Crystal; Symmetry; Case; Functional; Remark; Result
alpha-quartz silica; #154; defect pair of an arsenic-on-silicon substitution and a gallium-on-silicon substitution (As_Si–Ga_Si), charge -1, spin 1/2, about C1 symmetry, nucleus: O with 1 Si at 1.62 Å and 1 As at 1.75 Å, 1.75 Å from the atom with the most spin; r²SCAN on HSE06 geometries; "this charge is never the stable one; in a test radical the isotropic part was over 25% off the all-electron value"; "isotropic ¹⁷O hyperfine coupling a -41.8 MHz; axial ¹⁷O hyperfine coupling b (A∥ = a + 2b) -7.12 MHz"
charge-compensated K-doped tetragonal HfO2 (P42/nmc) with K on 6.25% of cation sites and vacancies on 4.69% of O sites; -; 0 GPa, Hf30K2O61 quasirandom supercell, single configuration; r²SCAN+rVV10; "this method missed its lab check; the tetragonal cell is distorted, and is tetragonal only on average; the cell is held, and may deform if free"; "mean static permittivity (at fixed strain) 34.7; lowest principal static permittivity (at fixed strain) 22.2; middle principal static permittivity (at fixed strain) 26.0; highest principal static permittivity (at fixed strain) 55.9"
formation of Si(OH)2(OCH3)(OSiH3) and H2O from Si(OH)2(CH3)(OSiH3) and H2O2 in aqueous solution; -; pure water as a continuum only, non-dissociated solutes at 1 mol/L; DLPNO-CCSD(T)/CBS//B3LYP-D4 plus ωB97M-V/SMD solvation; checked against only a few measurements; Gibbs energy of reaction at 25 °C -336.6 kJ/mol
bare ZrN(100) surface; -; ordered monolayer of the phosphonic acid C18H39O3P (R-PO(OH)2 → RPO3H* + ½ H2, R = octadecyl); r²SCAN+rVV10 on rev-vdW-DF2 geometries; this kind of calculation missed its lab check; packing density with the lowest energy per molecule (out of 3.18, 3.82 and 4.77) 3.82 molecules/nm²
wurtzite gallium nitride; #186; defect pair of an arsenic-on-nitrogen substitution and a native nitrogen interstitial (As_N–N_i), total magnetic moment 1 μB for q = 0 and 0 μB for q = -1; r²SCAN + one-dimensional multiphonon theory with HSE06 coupling; "the pair isn't bound at some charges; such values missed their lab check badly, and real capture can be far faster"; direct multiphonon capture cross-section at 300 K (electron capture at charge 0) 4.1e-17 cm²
the reaction Al(N(CH3)2)2(Cp)* → Al(N(CH3)2)(Cp)* + N(CH3)2* on Al/Ru-terminated RuAl(110); -; -; harmonic transition-state theory on RPBE//rev-vdW-DF2; -; log10 of the reaction probability per collision from the gas (300 °C) -6.6
hydroxylated α-Al2O3(0001), with 15.3 bridging OH per nm²; -; one impact of a neutral 25 eV Ar atom, incident along the normal, on a line that passes 1.44 Å from H 0.8 Å above the top and 0.95 Å from O at the top, slab at 0 K, at the moment of the greatest force on the projectile; r2SCAN meta-GGA; "not checked against measurements; one trajectory, not a mean"; potential energy (relative to the slab at rest and the projectile far away) 7.36 eV
bare Ta(110); -; ordered monolayer of the phosphonic acid C8H19O3P (R-PO(OH)2 → RPO3* + H2, R = octyl), 4.35 molecules per nm², 1 per cell; optB88-vdW on rev-vdW-DF2 geometries; "not checked against measurements; noisy by about 0.05 eV"; work function of the uncoated surface 4.99 eV
wurtzite aluminum nitride; #186; defect pair of a zirconium-on-aluminum substitution and a zirconium-on-aluminum substitution (Zr_Al–Zr_Al), charge +1, spin 1/2, about Cs symmetry, nucleus: Zr with 4 N at 2.04 to 2.09 Å, part of the defect and with the most spin, mean of 2 alike; HSE06 hybrid DFT; -; "net spin on the atom (in its Voronoi cell) 0.299 electrons; net s spin on the atom (in its PAW sphere) 0.021 electrons; net p spin on the atom (in its PAW sphere) 0.013 electrons; net d spin on the atom (in its PAW sphere) 0.143 electrons; net f spin on the atom (in its PAW sphere) 0.002 electrons"
CHC(C)NH adsorbed on Co/Si-terminated CoSi2(110); -; -; rev-vdW-DF2; -; "C-N bond length within the adsorbate 1.48 Å; N-H bond length within the adsorbate 1.03 Å"
2H-MoS2 (P63/mmc) with N on 1.56% of the S sites (5.8×10²⁰ cm⁻³); -; bulk layered crystal, periodic array of neutral dopants, at the undoped r2SCAN+rVV10 lattice, no spin-orbit coupling; TASK on r²SCAN+rVV10 geometries; not checked against measurements; "shift of the valence band edge on doping (aligned at the host's cores) 0.140 eV; spectral weight kept by the valence band edge 84 %; share of the valence band edge on N 4.2 %; shift of the conduction band edge on doping (aligned at the host's cores) 0.040 eV; spectral weight kept by the conduction band edge 95 %; share of the conduction band edge on N 0.1 %"
beta-gallium oxide; -; cobalt-on-gallium substitution (Co_Ga), gallium site having 6 oxygen neighbours, mean distance 2.00 Å, excess of spin-up over spin-down worth 1 μB at charge +1 and 0 μB at charge 0; HISS; "the spin is unsure; the host also self-traps holes; such values missed their lab check"; "vertical emission energy if radiative (hole capture at charge 0) 0.40 eV; vertical photoionization energy (hole release from charge +1) 1.91 eV"
amorphous indium gallium zinc oxide with an atomic ratio of In:Ga:Zn = 2:3:1; -; "In atom (neighbours O at 2.16, 2.19, 2.20, 2.21, 2.23 and 2.34 Å; nearest metal Zn at 2.99 Å), quenched, defect-free, sample ID 3"; r²SCAN ΔSCF; "not checked against measurements; a learned potential made the glass"; core-level In 3d binding-energy shift (relative to its element's mean in the defect-free film) 0.30 eV
gallium zinc oxide (amorphous, 1 Ga per 1 Zn); -; "O atom (neighbours Ga at 1.80 Å (which has 4 O), Zn at 1.91 Å (4 O), Zn at 1.91 Å (4 O); 3.32 Å from the defect) at an O vacancy (charge +2; the missing O was bonded to 1 Ga and 2 Zn; nearest metals Zn at 2.5 Å, Zn at 2.5 Å, Ga at 2.8 Å, Ga at 3.1 Å and Ga at 3.4 Å)"; LAK ΔSCF on r²SCAN geometries; "not checked against measurements; a learned potential made the glass; includes a lasting rearrangement of the glass; without the cell's charged background, about 0.2 eV higher per unit of positive charge"; core-level O 1s binding-energy shift (relative to its element's mean in the defect-free film) -0.29 eV
fluorinated bixbyite In2O3(111), with 3.4 F per nm²; -; ligand transfer F* + SiHCl(CH3)2 → Cl* + SiHF(CH3)2, which hands Cl to a top In atom (originally bonded to 3 O and 3 F), 1.78 nm² cell; RPBE//r²SCAN+rVV10; "r2SCAN+rVV10 missed its lab check on barriers; the reagent may bind far more strongly at the surface's O"; "activation barrier (from the adsorbed state) 1.05 eV; overall barrier (largest rise from any state to a later one, desorption included) 1.42 eV"
ferroelectric orthorhombic hafnium oxide; -; carbon-on-oxygen substitution (C_O), on O bonded to 4 Hf at 2.18 Å on average, magnetization 0 μB per cell at charge +4 and 1 μB per cell at charge +3, not the lowest-energy form at charge +3; r²SCAN + one-dimensional multiphonon theory with HSE06 coupling; "it has rearranged away from the named sites; from an extrapolated curve; near or past the s-wave limit, so it only shows fast capture; such values missed their lab check badly, and real capture can be far faster"; direct multiphonon capture cross-section at 300 K (electron capture at charge +4) 7.6e-13 cm²
MoCpN adsorbed on Mo(110) precovered with 10.7 O per nm²; -; periodic surface cell of 1.12 square nanometres; rev-vdW-DF2; the layer has a lower arrangement that the search missed; "shortest bond from adsorbate Mo to surface Mo 2.65 Å; shortest bond from adsorbate N to surface Mo 2.01 Å; longest Mo-C bond length within the adsorbate 2.38 Å; longest C-C bond length within the adsorbate 1.43 Å; Mo-N bond length within the adsorbate 1.95 Å"
adsorbed N2H4 on Ir(211) with preadsorbed CH2CHCH2 at 1.8 per nm²; -; periodic surface cell of 1.09 square nanometres; rev-vdW-DF2; this method missed its lab check on clean surfaces; "adsorption energy (negative if bound) -1.58 eV; change in adsorption energy from the clean surface (positive if weaker) 0.50 eV"
CH3CH2O adsorbed on a (111) rhodium surface already carrying 1.9 acetylacetonate groups per square nanometer; -; 1.57 nm² cell, acac: acetylacetonate; RPBE//rev-vdW-DF2; the same calculation in rev-vdW-DF2 missed its lab check on clean surfaces; formation energy (against CH4(g), H2O(g) and H2(g)) 2.79 eV
reaction Sc(Me-amd)3* + H* → Sc(Me-amd)2* + HMe-amd* on Al/Sc-terminated Al3Sc(111) precovered with 6.9 H per nm²; -; 2.03 nm² cell, HMe-amd: N,N'-dimethylacetamidine, Me-amd: N,N'-dimethylacetamidinate; harmonic transition-state theory on RPBE//rev-vdW-DF2; "the search may have missed a lower arrangement of the layer; the barrier may be too low, as DFT didn't follow the whole path; a lower path may have been missed; only an estimate, as no saddle converged; may be too fast, as any rise to the separated fragments isn't counted"; "log10 of the forward rate constant in s⁻¹ (200 °C, per site at unit coverages) 2.9; log10 of the forward rate constant in s⁻¹ (300 °C, per site at unit coverages) 4.7; log10 of the forward rate constant in s⁻¹ (400 °C, per site at unit coverages) 6.0"
HCl(ads) → Cl(ads) + H(ads) on IrSi(011) (Si termination, axes b < a < c) with 12.7 F nm⁻² preadsorbed; -; periodic surface cell of 1.57 square nanometres; harmonic transition-state theory on optB88-vdW//rev-vdW-DF2; "the same calculation in rev-vdW-DF2 missed its lab check on clean surfaces' barriers; the layer has a lower arrangement that the search missed; the surface itself rearranges; counts from the reactant's rearranged layer; the search may have missed a lower arrangement of the layer; may include a further rebuilding of the surface; the layer is metastable; any barrier to entering the layer is left out; only an estimate, as no saddle converged"; log10 of the reaction probability per collision from the gas (300 °C, if the layer doesn't block it) -2.6
bare β-Si3N4(0001); -; "Si atom (in Cl4Si2; bonded to Cl and Si, and to 3 N of the surface) of reacted Si2Cl6 (split into Cl4Si2 (on N and Si) and 2 × Cl (on Si)), coverage 0.67 per nm²"; PBEsol ΔSCF on r²SCAN+rVV10 geometries; "not checked against measurements; the surface is metastable, as it has a lower form; other products may be lower"; core-level Si 2p3/2 binding-energy shift (relative to Si bonded to 3 Cl and Si in gaseous Si2Cl6) -0.79 eV
W(110), with half a layer of O in threefold hollows (2×1); -; band of the Hf-Cl stretch of Cl bonded to Hf (one mode per cell) at the reacting site after the step HfCl4 → HfCl3* + Cl*, 1.1 nm² cell; r²SCAN+rVV10; "not checked against measurements; the product may have lower forms"; infrared intensity (per cell, field normal to the surface) 47 km/mol
single Cd adatom on a free-standing pristine GaS monolayer; -; -; HSE06+rVV10 on r²SCAN+rVV10 geometries; not checked against measurements; barrier to pass through the sheet from where it lands 2.70 eV
near-interfacial V_O defect with one N atom added, a-Al2O3 on a-InGaZnO4; -; within non-crystalline InGaZnO4, 6.6 Å from interface no. 2; HSE06 hybrid DFT; "one site in one model; this method missed its lab check"; isotropic N-14 hyperfine coupling of the atom with the most spin (charge state 0) 18.1 MHz
amorphous indium gallium zinc oxide with an atomic ratio of In:Ga:Zn = 10:1:1; -; "Ga atom (bonded to 5 O; 2.85 Å from the defect) at an O vacancy holding two H (charge +2; as one H on metal and a hydroxyl; the missing O was bonded to 2 Ga and 1 Zn; nearest metals Ga at 1.8 Å, Zn at 1.9 Å, Ga at 2.8 Å, Ga at 3.2 Å and In at 3.5 Å)"; HSE06 on r²SCAN geometries; "such values missed their lab check; a learned potential made the glass"; quadrupole coupling C_Q of ⁷¹Ga 24.3 MHz
lone gallium adatom on suspended monolayer 1H-WSe2 with one oxygen dopant replacing an Se atom of the upper face; -; -; rev-vdW-DF2 on r²SCAN+rVV10 geometries; not checked against measurements; "barrier to pass through the sheet from where it lands (from above) 3.96 eV; barrier to pass through the sheet from where it lands (from below) 3.51 eV"
Mg diffusion along the coincidence interface of Cu(111) with bcc Ta(110); -; 14:10 coincidence cell, rotation angle 10.2°, Ta strained by 3.1% and -2.7%; RPBE; "the same calculation in r2SCAN missed its lab check; an idealized interface"; segregation energy from its most stable site in bulk Cu (negative if bound) -0.16 eV
alpha-quartz germanium dioxide; #152; defect pair of a phosphorus-on-germanium substitution and a germanium monovacancy (P_Ge–V_Ge), charge -1, C1 symmetry, local vibrational mode: the highest of 6 found about its light atoms, mainly a stretch of O-P; RPBE at r²SCAN's lattice; "its lab check passed, but had no case like this; further local modes may be missing"; harmonic wavenumber 1242 cm-1
substitutional boron on an titanium site in a-Ti42C17N41; -; averaged over sites; PBEsol on r²SCAN geometries; "not checked against measurements; a learned potential made the glass; some hops differ from the host atom's; only 1 site gave a value; sites were chosen for an easy hop of the host's atom"; "binding energy to a neighbouring Ti vacancy (positive if they attract) 0.02 eV; activation energy of the vacancy hop relative to Ti's own (barrier difference less binding) 0.85 eV"
gas-phase oxidative addition Mo(EtCp)2 + CH3CH2I → Mo(C2H5)(EtCp)2I; -; -; ωB97X-D3(BJ); -; "C-I distance (broken bond, in the product) 3.26 Å; C-I Mayer bond order (broken bond, in the product) 0.00; Mo-C distance (new bond in the product) 2.23 Å; Mo-C Mayer bond order (new bond in the product) 0.94; Mo-I distance (new bond in the product) 2.78 Å; Mo-I Mayer bond order (new bond in the product) 0.96"
grain boundary diffusion of Cl along the Σ5 (210)[001] symmetric tilt grain boundary in fcc Cu; -; -; r2SCAN meta-GGA; this method missed its lab check; "energy of the substitutional Cl above the most stable state of Cl there 0.17 eV; energy of the pair of substitutional Cl and a vacancy on Cu sites above the most stable state of Cl there 0.00 eV; energy of the Cl interstitial or interstitialcy above the most stable state of Cl there 0.30 eV"